Co₅In₂Ni [#160] / DFT-PBEsol / near-Fermi-level density of states (DOS, window half-width ≈ 0.2 eV) 1.075 states/eV per atom / spin polarisation near the Fermi level -64.21 % / maximum atom-resolved spin moment 1.862 Bohr magnetons
NbMoCr₂C₂ [#6] / DFT-r2SCAN / near-Fermi-level density of states (DOS, window half-width ≈ 0.2 eV) 0.759 states/eV per atom / Hill-averaged shear modulus GH 136.8 GPa / VRH-averaged elastic modulus E 352.2 GPa / Poisson's ratio from the Hill-averaged bulk and shear moduli 0.288 / longitudinal acoustic velocity (polycrystalline average) 7.747 km/s / polycrystalline transverse sound velocity 4.230 km/s
La₄ZnAg₂Ga [#166] / v2-sregTM / near-Fermi-level density of states (DOS, window half-width ≈ 0.2 eV) 1.183 states/eV per atom
Ta2SnS4Se2 [P3m1], +2.4% biaxial strain in the (0001) plane / vdW-DF-cx / near-Fermi-level density of states (DOS, window half-width ≈ 0.2 eV) 0.725 states/eV per atom
CuIn₄ [#229] / DFT-HSE06 / near-Fermi-level density of states (DOS, window half-width ≈ 0.2 eV) 0.386 states/eV per atom
Hf₄NbGa₃ [#139], in the Ti₄NbGa₃ lattice / DFT-PBEsol / near-Fermi-level density of states (DOS, window half-width ≈ 0.2 eV) 0.286 states/eV per atom
LaP [#225], in the AmP lattice / AM05 / near-Fermi-level density of states (DOS, window half-width ≈ 0.2 eV) 0.162 states/eV per atom / avg. Fermi velocity vF 3.803 10⁵ m/s
YAu5Al2 [I4/mmm], on the lattice of YPd5Al2 / DFT-r2SCAN / near-Fermi-level density of states (DOS, window half-width ≈ 0.2 eV) 0.367 states/eV per atom
V₈Pt [#139] / DFT-r2SCAN / near-Fermi-level density of states (DOS, window half-width ≈ 0.2 eV) 1.006 states/eV per atom / Hill-averaged shear modulus GH 68.41 GPa / VRH-averaged elastic modulus E 185.3 GPa / elastic constant C11 335.0 GPa / elastic constant C12 152.5 GPa / elastic constant C13 158.5 GPa
Ag [#229] / OFR2 / near-Fermi-level density of states (DOS, window half-width ≈ 0.2 eV) 0.280 states/eV per atom / avg. Fermi velocity vF 13.82 10⁵ m/s
Ti2VSi2 [P4/mbm] / DFT-r2SCAN / near-Fermi-level density of states (DOS, window half-width ≈ 0.2 eV) 0.495 states/eV per atom
NiAgCu₂ [#10], +1% biaxial strain parallel to (100) / DFT-PBEsol / near-Fermi-level density of states (DOS, window half-width ≈ 0.2 eV) 0.506 states/eV per atom / avg. Fermi velocity vF 5.133 10⁵ m/s / E(ε) − E(0) 2.001 meV/atom / mean in-plane stress (negative in compression) 2.754 GPa